{"compound": "monoclinic P21/c Hf0.25Zr0.75O2 with 12.5% cation-site Sc doping and 3.12% of O sites vacant for charge compensation", "system": "zero stress, one Zr21Hf7Sc4O62 special quasirandom structure (SQS)", "method": "HSE06", "remark": "not checked against measurements", "computed bandgap (counting any defect levels) [eV]": 5.1}
{"compound": "diamond cubic Si", "space_group": "Fd-3m", "system": "Pt on Si's site next to interstitial Li, charge 0, spin 1/2, about C1 symmetry, nucleus: Si with 4 Si at 2.34 to 2.36 Å, 3.81 Å from the atom with the most spin", "method": "DD-PBE0 on HSE06 geometries", "remark": "the ground state is unsure; the isotropic part lacks core polarization", "isotropic part of the ²⁹Si hyperfine tensor [MHz]": -25.2, "axial spin-dipolar term b of the ²⁹Si A-tensor (A∥ = a_iso + 2b) [MHz]": -3.91}